the reaction 3/4 Co(s) + N2O(g) → 1/4 Co3O4(s) + N2(g) was studied in RPBE//rev-vdW-DF2 (remark: not checked against measurements), where its reaction energy without zero-point or thermal corrections equals -1.91 eV, its ΔrG at 200 °C, pi = 1 bar for every gas equals -1.84 eV, its ΔrG at 300 °C, pi = 1 bar for every gas equals -1.82 eV and its ΔrG at 400 °C, pi = 1 bar for every gas equals -1.80 eV.
Within PBE0-D3(BJ)//ωB97X-D3(BJ), the gas-phase ion-pair formation e⁻ + CoCp(thf) → CoCp⁻ + THF⁺ + e⁻ (thf: tetrahydrofuran) (remark: not checked against measurements; a structure keeps a stray imaginary mode) is found to have a thermochemical reaction threshold ΔE(0 K) of 9.29 eV.
polar orthorhombic (Pca21) ZrO2 with Ti on 12.5% of the cation sites (clamped to the polar phase's (001) plane at 0% biaxial strain, in its own lowest orientation, one quasi-random Zr28Ti4O64 cell) was studied in HSE06 on r²SCAN+rVV10 geometries (remark: not checked against measurements), where its HOMO energy relative to the polar Pca2_1 film, anion-aligned equals 0.00 eV and its CBM relative to the polar Pca21 film's CBM, anion-aligned equals 0.00 eV.
The etch reaction LiF(s) + iPrOH(g) → Li(OiPr)(g) + HF(g) of bulk solid LiF in Fm-3m was studied in r²SCAN+rVV10, where its overall reaction energy per removed atom equals 3.73 eV.
Within harmonic transition-state theory on RPBE//rev-vdW-DF2, the reaction Al(CH3)3* → Al(CH3)2* + CH3* on Al-terminated Al3Ta(110) precovered with 17.9 Ta per nm² (1.4 nm² cell) (remark: no saddle, as the path falls straight to the products) is found to have a log10 of the reverse rate coefficient in s⁻¹ per surface site at 300 °C, for unit coverages of the reacting species of 3.2 and a log10 γ at 300 °C, γ = reaction probability per gas-surface collision of 0.0.
interstitial N at the metastable form of the coincidence interface of Al-terminated θ-CuAl2(001) with Ta-terminated WC-type TaN(0001) (one solute atom per 1.08 nm², matched at 3:15 surface cells, rotated by 15°, TaN strained by 0.1% and -3.7%) was studied in DFT-PBEsol (remark: not checked against measurements; an idealized interface, with no sites tried inside the TaN; the clean interface may be only metastable; it's nearly two separate defects in one place; may depend strongly on the coverage), where its lowest segregation energy relative to an interstitial site in bulk CuAl2 (negative = favored) equals -0.55 eV.
Within PBE0-D3(BJ)//ωB97X-D3(BJ), the gas-phase ion-pair formation e⁻ + W(CO)5(PMe3) → W(CO)4(PMe3)⁻ + CO⁺ + e⁻ (remark: not checked against measurements) is found to have a thermochemical reaction threshold ΔE(0 K) of 14.45 eV.
Within BEEF-vdW on rev-vdW-DF2 geometries, an ordered monolayer of the thiol C6H5F9S (R-SH → RS* + ½ H2, R = 1H,1H,2H,2H-perfluorohexyl) on pristine (111) facet of Ir (grafting density 3.14 molecules/nm², 2 per simulation cell) (remark: this kind of calculation missed its lab check; such changes were mostly too negative) is found to have a work function shift relative to the uncoated surface of -0.39 eV.
Within rev-vdW-DF2, the band of the symmetric Rh-Si stretch of Si bonded to three Rh (one mode per cell) at the reacting site after the step SiH3* → SiH2* + H* (earlier: SiH4 dissociates at its bond to H) on pristine Rh(111) slab (1.0 nm² surface cell) (remark: two H had left the Si atom beforehand, which the equation doesn't show; the product may have lower forms) is found to have an average length of the stretching bonds of 2.324 Å.
XeF2/α-cristobalite SiO2(101) with 4.9 F nm⁻² (molecular adsorption, coverage 0.61 nm⁻²) was studied in ωB97M-V//r²SCAN+rVV10 (remark: not checked against measurements), where its electronic adsorption energy ΔE_ads, exothermic negative equals -0.37 eV.
An Y-for-Zr substitution complexed with an O monovacancy (YZr–VO) in HZO in #7 (ordered alloy, ground-state structure in each charge state) was studied in DFT-HSE06 (remark: the supercell may bias an open shell's anisotropy; not checked against measurements), where its biaxial strain coefficient of the formation energy ((001) plane, tensile strain positive) in charge state +2, Fermi energy at the valence-band maximum equals -48 meV/% and its linear coefficient of E_f(ε) for uniaxial stress in the [100] direction, ε > 0 in tension, charge state +2, εF at the VBM equals 3 meV/%.
The reaction SiH2Cl2 → SiH2Cl* + Cl* (dissociative adsorption) on clean anatase-TiO2(101) (cell area 1.16 nm²) was studied in rev-vdW-DF2//r²SCAN+rVV10 (remark: not checked against measurements), where its reactant adsorption energy (negative if bound) equals -0.63 eV and its E_product − E_separated reactants at the lowest-energy site found equals -1.30 eV.
Within DFT-r2SCAN, a Zn atom (bonded to 4 O at 1.88 to 2.03 Å) in In-Zn-O in the amorphous phase (In:Zn at. ratio 1:5) (undefected host, quenched structure no. 4) (remark: such values missed their lab check; a learned potential made the glass) is found to have a ⁶⁷Zn quadrupolar coupling constant C_Q of 16.7 MHz and an EFG asymmetry parameter η of 0.63.
A Ba-for-Hf substitution complexed with a F-for-O substitution (BaHf–FO) in monoclinic hafnium oxide in #14 (charge 0, spin 1/2, on the O site with 3 Hf at a mean 2.08 Å, about C1 symmetry, nucleus: Hf with 8 O at 2.04 to 2.88 Å, 2.16 Å from the atom with the most spin) was studied in DD-PBE0 on HSE06 geometries (remark: this charge is never the stable one; the isotropic part lacks core polarization), where its isotropic hyperfine coupling constant of ¹⁷⁷Hf equals -9.58 MHz and its ¹⁷⁷Hf dipolar HFC A_dip (A∥ = A_iso + 2A_dip) equals -0.50 MHz.
Within RPBE-D3//r²SCAN+rVV10, Si(OEt)4 adsorbed on bare β-Si3N4(0001) (molecular adsorption, coverage 0.67 nm⁻²) (remark: not checked against measurements; partly dissociated, with a bond stretched by over 18%; the surface is metastable, as it has a lower form) is found to have an electronic adsorption energy ΔE_ads, exothermic negative of -4.53 eV.
An ordered monolayer of the phosphonic acid C4H11O3P (R-PO(OH)2 → RPO3H* + H*, R = butyl, H* on a surface anion) on bare MgO(100) (4.55 molecules per nm², 2 per cell) was studied in rev-vdW-DF2 (remark: protons moved, so the layer isn't quite the equation's product; the molecules pull a cation off the surface, and may etch it), where its n(gauche) for the tail bonds equals 0 per cell, its mean molecule–substrate bond count equals 4 per molecule and its mean bonding distance between oxygen in the molecule and magnesium in the surface equals 2.15 Å.
The C self-interstitial (C_{i}) in carbon in #227 (total magnetic moment 0 μB for q = 0 and 1 μB for q = -1) was studied in DFT-HSE06 (remark: the spin is unsure; may be a broken-symmetry spin state; such energies were too low in their lab check), where its vertical emission energy for radiative electron capture at charge state 0 equals 1.01 eV, its vertical absorption energy for exciting an electron from the defect at charge -1 to the conduction band equals 1.18 eV, its vertical photoluminescence energy for hole capture at charge -1 equals 4.11 eV and its vertical optical ionization energy, hole to the valence band, initial charge state 0 equals 4.29 eV.
Within DFT-HSE06, a Pt-for-Ti substitution (PtTi) in antiferrodistortive strontium titanate (total magnetic moment 1 μB for q = +1 and 0 μB for q = 0) (remark: depends on the cell's size; may include a distortion of the host itself; such energies were too low in their lab check) is found to have a vertical emission energy for radiative electron capture at charge state +1 of 1.94 eV and a vertical optical ionization energy, hole to the valence band, initial charge state +1 of 1.41 eV.
A Ca-for-Si substitution (CaSi) in titanium disilicide in #63 (lowest-energy inequivalent site, rich limits bounded by the elemental phases or spontaneous vacancy formation, competing compounds not considered) was studied in PBEsol on r²SCAN geometries (remark: not checked against measurements), where its defect formation energy of dissolved Ca, Ti-rich chemical potentials, bulk Ca reference equals 1.75 eV and its defect formation energy of dissolved Ca, Si-rich chemical potentials, bulk Ca reference equals 2.75 eV.
A Sb-for-Co substitution (SbCo) in cobalt disilicide in #225 (element-rich limits at μi = μi(pure element) or where a vacancy formation energy reaches zero, other compounds neglected) was studied in RPBE on r²SCAN geometries (remark: not checked against measurements), where its defect formation energy of dissolved Sb, Co-rich chemical potentials, bulk Sb reference equals 3.82 eV and its defect formation energy of dissolved Sb, Si-rich chemical potentials, bulk Sb reference equals 2.58 eV.
Within r²SCAN+rVV10, the band of the Si-H stretch of SiH bonded to three Si (2 modes per cell) beside the reacting site before the step PH3(g) → PH2* + H* (at two bonded surface atoms (bare Ge and bare Ge)) on otherwise H-passivated (110) surface of Si (1.3 nm² surface cell) is found to have an average length of the stretching bonds of 1.496 Å and an interatomic force constant along the bond axis, from the Cartesian Hessian of 15.7 eV/Å².
Within LC-ωPBE-D3(BJ)/SMD//B3LYP-D4 with no outer waters, the aqueous conversion of [GeF(OH)(H2O)2] (seesaw, singlet) to [GeF(OH)(H2O)] (trigonal pyramidal, singlet) (any H2O consumed or released counted as liquid water) (remark: not checked against measurements) is found to have a ΔG° at 25 °C of -18.9 kJ mol⁻¹.
An O atom (bonded to 4 In; 3.25 Å from the defect) at an O vacancy (charge 0; the missing O was bonded to 3 In; nearest metals In at 1.7 Å, In at 2.0 Å, In at 2.2 Å, In at 3.2 Å and In at 3.3 Å) in In-Ga-O in the amorphous phase (In:Ga at. ratio 2:1) was studied in DFT-r2SCAN (remark: such values missed their lab check; a learned potential made the glass), where its electric quadrupole coupling constant C_Q of the O-17 nucleus equals -2.23 MHz and its EFG asymmetry parameter η equals 0.82.
Within DFT-PBEsol, diffusion of magnesium along the Σ3 (112)[1-10] symmetrical tilt grain boundary in face-centered cubic copper (remark: the same calculation in r2SCAN missed its lab check) is found to have a Mg–V pair migration energy along [1-10] (Cu sites) of 0.60 eV, a Mg–V pair migration energy along [11-1] (Cu sites) of 1.10 eV, an Em(Mg_i) along [1-10], interstitial or interstitialcy of 0.75 eV and an Em(Mg_i) along [11-1], interstitial or interstitialcy of 1.01 eV.
hafnium interstitial in amorphous Ta75Si25 (initially placed in the largest voids and relaxed, averaged over sites) was studied in RPBE on r²SCAN geometries (remark: the same calculation in r2SCAN missed its lab check; a learned potential made the glass; single hops understate the barrier to diffusion), where its minimum single-hop barrier equals 1.57 eV and its E_sol(TS) of the lowest-barrier hop, ref. bulk Hf equals 3.19 eV.
an Al vacancy near the heterointerface of Al0.25Ga0.75N grown pseudomorphically on GaN(0001) (1.6 Å deep on the Al0.25Ga0.75N side of interface 1 with Ga-polar (0001) GaN, 4 N neighbours) was studied in TASK (remark: one site in one model; the defect moves or rebonds away from this site; the same calculation in HSE06 missed its lab check), where its Fermi level position above the GaN VBM where the stable charge state changes between +3 and 0 equals 0.15 eV.
Within DFT-r2SCAN, Cd diffusing by the vacancy mechanism in tungsten carbide in #187 (replacing tungsten, with a tungsten-site vacancy as its partner) is found to have a net Bader charge of the Cd atom in the transition state of 0.61 e, a Cd magnetic moment at the saddle point of 0 μB, a saddle-point relaxation volume of 3.2 Å^3, a d_min(Cd-C) at the TS of 2.17 Å and a d_min(Cd-W) at the TS of 2.54 Å.
An H atom (neighbours Ga at 1.68 Å (which has 4 O), Ga at 1.79 Å (4 O); nearest O at 2.43 and 2.60 Å) at an O vacancy holding two H (charge +2; as one H on metal and a hydroxyl; the missing O was bonded to 3 Ga; nearest metals Ga at 1.9 Å, Ga at 2.0 Å, Ga at 2.1 Å, Zn at 3.0 Å and Ga at 3.1 Å) in amorphous Ga-Zn oxide (Ga:Zn = 5:1) was studied in HSE06 on r²SCAN geometries (remark: such values missed their lab check, which had only other elements; a learned potential made the glass), where its electric quadrupole coupling constant C_Q of the ²H nucleus equals 0.073 MHz and its EFG asymmetry parameter η equals 0.36.
the reaction Ru(CO)4* → Ru(CO)3* + CO* on Ru/Si-terminated CsCl-type RuSi(110) precovered with 4.1 I per nm² (supercell area of 0.97 nm²) was studied in harmonic transition-state theory on optB88-vdW//rev-vdW-DF2 (remark: the same calculation in rev-vdW-DF2 missed its lab check on clean surfaces' barriers; the saddle has no imaginary mode on a rigid slab; the saddle is mainly another motion than the bond's breaking; may be too fast, as any rise to the separated fragments isn't counted), where its log₁₀ of the forward rate constant kf (s⁻¹) at 200 °C equals 7.5, its log₁₀ of the forward rate constant kf (s⁻¹) at 300 °C equals 8.4, its log₁₀ of the forward rate constant kf (s⁻¹) at 400 °C equals 9.0 and its base-10 logarithm of the reaction probability per incident gas molecule at 300 °C, if not blocked by the layer equals 0.0.
Within RPBE//rev-vdW-DF2, Al(CH2CHCH2)Cl2 adsorbed on the Al-terminated Ni2Al3(10-11) surface (remark: the same calculation in rev-vdW-DF2 missed its lab check) is found to have an adsorbate binding energy (negative = attractive) of -1.60 eV and a formation energy w.r.t. Al(s) + CH4(g) + HCl(g) + H2(g) of 0.04 eV.
the aqueous cleavage of the Al-N bond of Al(NH2)2(NH3)-NHAl(NH2)2(NH3) (a cluster model of AlN) by OH⁻ (3 further explicit waters, etchant at 1 mol/L, hydrolysis) was studied in r²SCAN-D4/SMD//B3LYP-D4 (remark: this method missed its lab check; includes the metal's uptake of water; the metal may hold too few waters; forms with a further bridge, which can be much lower, were left out), where its activation free energy ΔG‡ for breaking the Al-N bond at 25 °C (referenced to infinitely separated reactants) equals -94.7 kJ mol⁻¹ and its Gibbs free energy change from the separated reactants to the product complex at 25 °C equals -131.8 kJ mol⁻¹.
the vapor-phase conversion of ReF6 to Re(N(CH3)2)F5 by protonolysis with HN(CH3)2 (byproduct HF) was studied in transition-state theory with Eckart tunneling on PW6B95-D3(BJ)//ωB97X-D3(BJ) (remark: the same calculation in ωB97M-V missed its lab check on rates; strong spin-orbit coupling is left out), where its log10 of the bimolecular rate constant in cm³/(molecule·s) at 100 °C (high-pressure limit) equals -19.9, its log10 of the bimolecular rate constant in cm³/(molecule·s) at 200 °C (high-pressure limit) equals -18.9, its log10 of the bimolecular rate constant in cm³/(molecule·s) at 300 °C (high-pressure limit) equals -18.2 and its log10 of the bimolecular rate constant in cm³/(molecule·s) at 400 °C (high-pressure limit) equals -17.7.